First-principles data

CoCrFeZn (F-43m, No. 216) by r2SCAN meta-GGA => mean density of states in a window of roughly ±0.2 eV centred on EF 0.688 states/eV per atom, mean carrier speed at the Fermi energy 1.931 10⁵ m/s, spin polarization near EF 18.12 %, max. atomic spin moment ms 2.896 μ_B